formula & system & theory & remark & result \\
\hline
the reaction Al(Me-amd)Cl2* → AlCl2* + Me-amd* on Al/Ir-terminated IrAl(110) & Me-amd: N,N'-dimethylacetamidinate & harmonic transition-state theory on rev-vdW-DF2 & this method missed its lab check on barriers & decadic logarithm of the forward rate coefficient in s⁻¹ at 200 °C 11.7; decadic logarithm of the forward rate coefficient in s⁻¹ at 300 °C 11.9; decadic logarithm of the forward rate coefficient in s⁻¹ at 400 °C 12.1; log10 of the reactive uptake coefficient per gas-surface collision at T = 300 °C 0.0 \\
reaction SiCl4* → SiCl3* + Cl* on Si-terminated tetragonal MoSi2(112) precovered with 3.2 CH per nm² & A = 1.24 nm² & harmonic transition-state theory on optB88-vdW//rev-vdW-DF2 & the same calculation in rev-vdW-DF2 missed its lab check on clean surfaces' barriers; the saddle is mainly another motion than the bond's breaking & decadic logarithm of the forward rate coefficient in s⁻¹ at 200 °C 8.5; decadic logarithm of the forward rate coefficient in s⁻¹ at 300 °C 9.2; decadic logarithm of the forward rate coefficient in s⁻¹ at 400 °C 9.6; log10 of the reverse reaction rate per site in s⁻¹ at unit coverages and 300 °C -7.2; log₁₀ of the reaction probability per gas-surface collision at 300 °C, without blocking by the layer -1.8 \\